According to r²SCAN+rVV10 with HSE06 band edges, interstitial H in Cu2CdSnTe2S2 in Fmm2 (in the growth that favours it most) (remark: further charges may be stable) has a formation energy with Fermi level at valence band top (charge +1) of 1.01 eV and a formation energy with Fermi level at valence band top (charge -1) of 2.25 eV.